Relaxed structures from a DFT study of the etch step (*Br)(*OH)GaBr2 → the surface without it + GaBr3(g) (GaBr3 leaving; once the site has reacted with 3 HBr) on bare amorphous InGaZnO4

They can include metastable forms, forms that only their symmetry keeps from distorting, and reference structures, such as a clean host or a free molecule. Many lattices were held, and may come from another functional. Learned potentials proposed many of the starting structures, and made any amorphous part.

A slab (11 Ga, 9 H, 12 In, 51 O and 12 Zn atoms), relaxed in r2SCAN+rVV10 with the first 49 atoms held:
95
Lattice="10.829 0 0 0.3179 10.7511 0 0 0 27.5" pbc="T T F"
H 6.159 1.301 6.038
H 9.985 6.903 6
O 6.706 1.677 6.732
H 1.831 8.44 6.737
O 10.09 6.826 6.95
O 8.868 9.608 7.05
H 6.772 5.285 7.134
O 2.513 8.651 7.381
H 3.297 10.146 7.561
Zn 3.717 7.121 7.902
Zn 6.086 3.032 8.03
O 6.423 4.947 7.963
O 2.601 5.678 8.016
In 7.698 0.346 8.124
Zn 0.766 6.134 8.088
Ga 9.493 8.29 8.071
O 3.888 10.652 8.162
O 5.386 7.717 8.442
O 4.489 2.702 9.114
O 0.259 7.92 9.051
O 1.716 3.176 9.243
Zn 1.709 9.127 9.236
Ga 4.83 9.322 9.173
O 7.258 2.042 9.269
In 2.622 1.39 9.402
H 9.552 5.044 9.396
O 10.501 5.272 9.447
O 6.345 10.305 9.376
O 8.415 7.617 9.45
In 3.377 4.463 9.578
In 6.727 6.307 9.645
O 9.246 10.389 9.787
O 0.994 0.127 9.881
O 3.435 8.629 10.243
In 5.629 1.426 10.6
O 8.09 4.944 10.619
O 4.987 5.459 10.582
Ga 10.218 0.599 10.681
O 9.913 2.411 10.734
Zn 8.079 2.971 10.749
In 10.23 7.105 10.838
In 7.68 9.351 10.783
In 0.573 3.853 10.89
O 3.678 0.929 11.12
O 2.184 5.177 11.183
Zn 4.381 7.154 11.381
O 6.287 7.765 11.385
O 6.467 2.804 11.964
Zn 2.419 8.977 11.968
O 0.597 8.455 11.94
O 6.737 10.745 12.038
O 10.424 5.539 12.206
Zn 5.704 4.588 12.306
O 8.809 8.312 12.278
O 1.499 2.482 12.409
Ga 8.677 5.026 12.443
O 9.966 0.322 12.54
Ga 2.913 1.287 12.799
O 3.213 7.319 12.927
Ga 10.234 9.282 13.075
H 5.682 9.458 13.072
In 2.366 5.389 13.23
O 7.137 5.723 13.176
Ga 7.143 7.599 13.235
O 8.977 3.393 13.266
O 2.827 10.28 13.291
In 6.396 1.267 13.633
In 10.664 2.088 13.645
O 4.272 4.598 13.617
O 5.661 8.785 13.786
O 4.336 1.715 13.898
Zn 3.834 8.573 14.334
O 1.193 4.668 14.773
O 8.057 7.96 14.799
O 6.52 2.926 14.95
Ga 4.673 3.312 14.883
O 10.709 9.587 14.865
O 1.379 1.534 15.03
Ga 8.273 3.387 15.034
H 7.284 9.727 14.971
Zn 1.878 10.45 15.049
O 7.498 10.679 15.084
Zn 9.027 0.085 15.407
O 9.379 1.933 15.38
O 8.872 4.969 15.715
O 2.537 8.782 15.707
Zn 0.871 8.04 15.827
Ga 10.723 5.07 16.111
Ga 8.514 6.836 16.106
In 1.929 3.105 16.28
O 10.436 6.88 16.384
O 3.882 3.354 16.473
O 0.449 3.912 17.358
O 7.614 7.076 17.632
H 7.895 6.477 18.331
